First-principles data

According to DFT-HSE06, O on N's site next to a vacancy of N in wurtzite AlN (P63mc) (charge -1, spin 1/2, about Cs symmetry, nucleus: Al with 3 N at 1.91 to 1.95 Å, 2.65 Å from the atom with the most spin, mean of 2 alike) (remark: the isotropic part lacks core polarization) has a principal ²⁷Al hyperfine coupling of smallest magnitude of 318 MHz, an intermediate-magnitude principal value of the ²⁷Al hyperfine tensor of 324 MHz and a largest-magnitude principal value of the ²⁷Al hyperfine tensor of 380 MHz.
At the DFT-HSE06 level, an aluminum vacancy adjacent to a nitrogen-on-oxygen substitution in α-Al2O3 (charge -1, spin 1/2, about C1 symmetry, nucleus: Al with 5 O at 1.76 to 2.10 Å and 1 N at 2.01 Å, 2.01 Å from the atom with the most spin) (remark: the isotropic part lacks core polarization) shows a principal ²⁷Al hyperfine coupling of smallest magnitude of -18.8 MHz, an intermediate-magnitude principal value of the ²⁷Al hyperfine tensor of -21.0 MHz and a largest-magnitude principal value of the ²⁷Al hyperfine tensor of -21.4 MHz.